Computed values

hydroxylated monoclinic ZrO2(-111) surface (4.5 bridging OH/nm²), intact adsorbed SiH(NMe2)3, surface concentration Γ = 0.75 nm⁻² / r2SCAN on r2SCAN+rVV10 geometries (remark: a bond of the surface opens) / shift of the vacuum level by the adsorbate (relative to the adsorbate-free surface): -0.69 eV
amorphous SiO2 with 4.1 OH per nm², adsorbed product of the step O-H* + O-Ru(EtCp)* → (O)2Ru* + EtCpH (earlier: Ru(EtCp)(dmpd) binds at O-H and loses dmpd as Hdmpd; dmpd = 2,4-dimethylpentadienyl), coverage 0.69 per nm² / r2SCAN on r2SCAN+rVV10 geometries (remark: one small patch, and a learned potential made the glass; the surface is metastable, as it has a lower form; the product may have lower forms) / shift of the vacuum level by the adsorbate (relative to the adsorbate-free surface): -0.09 eV
clean anatase TiO2(101), adsorbed product of the step Ti(OiPr)4 → Ti(OiPr)3* + OiPr*, surface concentration Γ = 0.86 nm⁻² / r2SCAN on r2SCAN+rVV10 geometries (remark: the product may have lower forms) / shift of the vacuum level by the adsorbate (relative to the adsorbate-free surface): -1.59 eV
hydroxylated β-Ga2O3(010), with 5.8 terminal OH and 5.8 bridging OH per nm², adsorbed product of the step O-H* + O-Sn(NMe2)3* → (O)2Sn(NMe2)2* + HNMe2 (earlier: Sn(NMe2)4 binds at O-H and loses NMe2 as HNMe2), coverage 0.73 per nm² / r2SCAN on r2SCAN+rVV10 geometries (remark: the product may have lower forms) / shift of the vacuum level by the adsorbate (relative to the adsorbate-free surface): 0.16 eV
hydroxylated monoclinic HfO2(001) surface (7.6 bridging OH/nm²), adsorbed atomic O, surface concentration Γ = 0.95 nm⁻² / r2SCAN on r2SCAN+rVV10 geometries / shift of the vacuum level by the adsorbate (relative to the adsorbate-free surface): 0.12 eV
hydroxylated hexagonal La2O3(0001) (10.0 OH/nm²), adsorbed product of the step O-Ta(NMe2)4* + H2O → O-Ta(NMe2)3(OH)* + HNMe2 (earlier: Ta(NMe2)5 binds at O-H and loses NMe2 as HNMe2), surface concentration Γ = 0.83 nm⁻² / r2SCAN on r2SCAN+rVV10 geometries (remark: one of several forms of this termination; the surface is metastable, as it has a lower form; the product may have lower forms) / shift of the vacuum level by the adsorbate (relative to the adsorbate-free surface): 0.67 eV
F-terminated Si(100)-(2×1) (one F per dimer atom), reacted SiH3(NiPr2) (split into C6H16FNSi (with F from the slab, with no bond to the surface) and H (on Si)), surface concentration Γ = 0.85 nm⁻² / r2SCAN on r2SCAN+rVV10 geometries (remark: other products may be lower) / shift of the vacuum level by the adsorbate (relative to the adsorbate-free surface): -0.92 eV